First-principles data

Substitutional hafnium on the titanium site in Ti₂VO₅ (#15) (1 in 8) was studied in r2SCAN+rVV10, where its net μ_spin per cell equals 12 Bohr magnetons and its largest local spin magnetic moment μ_spin equals 2.012 Bohr magnetons. WMo₆(101) (#139) (9.3 Å film) was studied in PET-MAD-S 1.6 (machine-learned potential), where its surface energy per unit area equals 3.51 J m-2. Within r2SCAN, the (111) surface of Ti6Al2C (Fm-3m) (18.9 Å film) (remark: doubtful: it includes the strain energy of another functional's geometry) is found to have a surface energy per unit area of 1.88 J m-2. Within LDA, Y₃PdIn₂Al₃ (#189) is found to have a density of states within about 0.2 eV of the Fermi energy of 0.323 states/eV per atom. ilmenite-type CaSnO₃(101̄1) (9.1 Å film) was studied in r2SCAN+rVV10+SOC, where its surface energy per unit area equals 1.62 J m-2. Within LDA, NiCuAl (I4mm) (remark: doubtful: it includes the strain energy of another functional's geometry) is found to have an E_f of -0.35 eV atom⁻¹. Within HSEsol, Nb₂SiSSe (#156) is found to have a density of states within about 0.4 eV of the Fermi energy of 0.297 states/eV per atom. Neutral zirconium on the copper site in Sc₂ZrNiCu₂Al₃ (#38) (36-atom cell, from the pure elements) was studied in PBEsol, where its E_form equals 2.51 eV. Within r2SCAN, substitutional selenium on the antimony site in cubic CsK₂Sb (1 in 8) (remark: doubtful) is found to have a substitution energy E_sub of -0.19 eV. Fe₂Pt₃(100) (#43) (4.6 Å film) was studied in HSE06, where its density of states within about 0.2 eV of the Fermi energy equals 0.366 states/eV per atom, its DOS spin polarization near EF equals -13.03 % and its largest local spin magnetic moment μ_spin equals 3.671 Bohr magnetons. Within LDA, ScTiNi(101̄0) (#189) (14.5 Å film) is found to have a work function of 3.53 eV. Within HISS, a (010)-cut slab of YAlO₃ (about 11 Å thick (on the ordered crystal's own axes), with Se for the outermost O) is found to have a calculated Eg of 2.19 eV.